rev-vdW-DF2 run on chlorine transfer from adsorbed TaCl2 to the N-terminated ε-TaN(10-11) surface to form adsorbed TaCl (remark: this method puts whole depositions too far uphill) finished: energy of reaction with all species adsorbed separately = -0.27 eV
rev-vdW-DF2 run on *SiCl(CH3)2 → *Si(CH3)2 + *Cl over Ir(111) (remark: not checked against measurements) finished: energy of reaction with all species adsorbed separately = -0.14 eV
rev-vdW-DF2 run on surface reaction AlH(CH3)2F* + TiF3* → Al(CH3)2F* + TiHF3* on the Al-terminated γ-TiAl(110) surface (remark: this method puts whole depositions too far uphill) finished: energy of reaction with all species adsorbed separately = -0.61 eV
rev-vdW-DF2//r2SCAN+rVV10 run on methylated amorphous SiO2 with 2.8 Si-CH3/nm² and 1.4 OH/nm² (model of SiOCH), reaction O-H* + RuCpEt(CO)2 → O-Ru(C5H5)(CO)2* + C2H6 (RuCpEt(CO)2 = dicarbonyl(cyclopentadienyl)(ethyl)ruthenium) at a full inhibitor layer of bis(dimethylamino)dimethylsilane (bound by SiMe2(NMe2)2 + H* → SiC4H12N* + C2H7N; 0.7 per nm²), cell footprint 1.45 nm² (remark: not checked against measurements; one patch of a glass that a learned potential made; the slab may have a lower form) finished: ΔE_rxn (separated reactants → adsorbed products) = -0.10 eV
r2SCAN+rVV10//rev-vdW-DF2 run on bimolecular surface reaction of Al(CH3)3Cl and Rh(CO)2 adsorbates to Al(CH3)2Cl and Rh(CH3)(CO)2 adsorbates on the (211) face of rhodium (remark: this method puts whole depositions too far uphill; a pose with a barely broken bond is lower; the slab's lower magnetic state isn't used) finished: energy of reaction with all species adsorbed separately = -1.43 eV
rev-vdW-DF2//r2SCAN+rVV10 run on TiN(111), with a full layer of O in the places of the next N, and H on one O in three, reaction O-H* + TiCl4 → O-TiCl3* + HCl, 0.93 nm² cell (remark: not checked against measurements; a structure isn't fully relaxed) finished: ΔE_rxn (separated reactants → adsorbed products) = -0.40 eV, energy of the separated products relative to the separated reactants = -0.20 eV, by-product desorption energy = 0.20 eV
optB88-vdW//rev-vdW-DF2 run on W(CH2)(CH3)5(a) → W(CH3)5(a) + CH2(a) at the Si-terminated WSi2(112) surface, tetragonal polymorph (remark: this method puts whole depositions too far uphill; the surface itself rearranges) finished: energy of reaction with all species adsorbed separately = -0.27 eV
optB88-vdW//rev-vdW-DF2 run on elementary step CH2CH* → C2H2* + H* on the Ru/Si-terminated (110) surface of RuSi in the CsCl structure type (remark: not checked against measurements) finished: energy of reaction with all species adsorbed separately = 0.50 eV
HSE06-D3(BJ)//r2SCAN+rVV10 run on wurtzite CoO(0001) with 5.7 bridging OH per nm² (a model of cobalt's native oxide), reaction O-H* + HfCl4 → O-HfCl3* + HCl at a full inhibitor layer of aniline (bound by aniline + OH* → C6H6N* + H2O; 3.6 per nm²), less one molecule per cell,, 1.40 nm² cell (remark: not checked against measurements) finished: energy of the separated products relative to the separated reactants = -1.79 eV
r2SCAN+rVV10//rev-vdW-DF2 run on dissociation of adsorbed NH into adsorbed H and N on Si-terminated NbSi2(10-12) (remark: not checked against measurements; the surface itself rearranges) finished: energy of reaction with all species adsorbed separately = 0.20 eV
ωB97M-V//r2SCAN+rVV10 run on a-Si3N4 surface bearing 4.3 NH2 groups and 4.3 NH groups per nm², reaction N-H* + HfCl4 → N-HfCl3* + HCl at a full inhibitor layer of benzotriazole (bound by benzotriazole + NH2* → C6H4N3* + NH3; 3.4 per nm²), cell footprint 1.16 nm² (remark: not checked against measurements; its edge-sharing tetrahedra may be unusually reactive; one patch of a glass that a learned potential made; the slab has a lower form) finished: energy of the separated products relative to the separated reactants = 0.31 eV
r2SCAN+rVV10//rev-vdW-DF2 run on the reaction HI* → H* + I* on Al/Sc-terminated Al3Sc(111) (remark: not checked against measurements) finished: energy of reaction with all species adsorbed separately = -1.99 eV